Calculated properties

When V3S2Te4 [P3m1, trigonal] is calculated with r2SCAN+SOC, the density of states N(E) averaged over approximately EF ± 0.2 eV is 0.329 states/eV per atom, the maximum atom-resolved spin moment is 1.310 Bohr magnetons and the magnitude of the largest atomic orbital magnetic moment is 0.015 Bohr magnetons.
When diindium selenide [P-3m1, trigonal] is calculated with hybrid DFT (HSE06), the density of states N(E) averaged over approximately EF ± 0.2 eV is 0.271 states/eV per atom and the mean Fermi velocity ⟨vF⟩ is 9.926 10⁵ m/s.